Simulation summary

[r2SCAN] BaAu2O2 (I4_1/amd): strongest infrared line = 515 cm-1, strongest infrared line's intensity = 750 km/mol, total infrared intensity = 1912 km/mol, highest polar longitudinal frequency = 581 cm-1
[r2SCAN] Ag3P11 (Cm): rms displacement along one axis (P, 0 K) = 4.9 pm, rms displacement along one axis (P, 300 K) = 9.0 pm, rms displacement along one axis (Ag, 0 K) = 4.8 pm, rms displacement along one axis (Ag, 300 K) = 12.7 pm
[r2SCAN+rVV10] tantalum triselenide (TaSe3) (P2_1/m): rms displacement along one axis at 0 K (Ta) = 0.030 Å, rms displacement along one axis at 0 K (Se) = 0.039 Å
[r2SCAN] calcium hexafluoroplatinate (CaPtF6) (R-3): electronic permittivity = 2.42, ionic permittivity = 2.28, refractive index = 1.55, birefringence = 0.026, reflectance below the gap = 0.047, electronic polarisability = 8.97 Å³ per formula unit